{"compound": "saddle point for acidic hydrolysis of the Zn-S bond in Zn(OH)(H2O)2-SH, a cluster model of ZnS, by H3O⁺ in water", "system": "3 further explicit waters, etchant at 1 mol/L, hydrolysis; at this point: Zn-S breaks", "method": "B3LYP-D4/C-PCM", "Zn–S_LG distance (LG: leaving group) [angstrom]": 3.329, "magnitude of the imaginary frequency ν‡ [cm^-1]": 70}